LaTiSiGe2 (I-4m2) by PBEsol → softest optical mode frequency at q = 0 (negative if unstable) 109.0 cm-1
intermetallic MgYAuGa (F-43m), +2% uniaxial strain along [110], other dimensions held by r2SCAN → softest optical mode frequency at q = 0 (negative if unstable) 75.58 cm-1
Tl2PtBr5Cl (I4mm) by PBEsol → softest optical mode frequency at q = 0 (negative if unstable) -28.55 cm-1
lithium titanium arsenide LiTi2As3 (P-4m2) by r2SCAN → softest optical mode frequency at q = 0 (negative if unstable) 81.34 cm-1
intermetallic VZn3 (P63/mmc) by PBEsol → softest optical mode frequency at q = 0 (negative if unstable) 109.2 cm-1
ferroelectric orthorhombic hafnium dioxide, -4.5% uniaxial strain along [001] by PBEsol → softest optical mode frequency at q = 0 (negative if unstable) 130.1 cm-1, κ_l,avg (300 K) 13.64 W/(m K), orientation-averaged phonon thermal conductivity at 300 K for isotopically pure material 13.69 W/(m K); vs lab value: unstrained HfO2 (phase not stated): thermal conductivity 1.7 W/(m K) (298 K, typical insulator ceramic, specific gravity 9.0)
BaSrNb2O6 (Fm-3m) by AM05 → softest optical mode frequency at q = 0 (negative if unstable) 91.71 cm-1
magnesium cadmium oxide Mg3CdO4 (Pmmm), +1.5% uniaxial strain along [100], other dimensions held by r2SCAN → softest optical mode frequency at q = 0 (negative if unstable) 117.3 cm-1, average high-frequency dielectric constant 3.592, isotropically averaged refractive index n(λ → ∞) 1.895
intermetallic Zr8CuRuRh2 (I4/mmm) by PBEsol → softest optical mode frequency at q = 0 (negative if unstable) 72.54 cm-1
Mg6IrRh2Cu3 (C2/m) by PBEsol → softest optical mode frequency at q = 0 (negative if unstable) 47.83 cm-1
tetragonal VIr, +5.4% shear strain between [110] and [001] by r2SCAN → softest optical mode frequency at q = 0 (negative if unstable) 154.5 cm-1
MoPtNi2 (I-4m2) by SevenNet-0 (machine-learned potential) (remark: doubtful: it relaxed to a cell whose proportions differ from the given one's by over 8%) → softest optical mode frequency at q = 0 (negative if unstable) 123.1 cm-1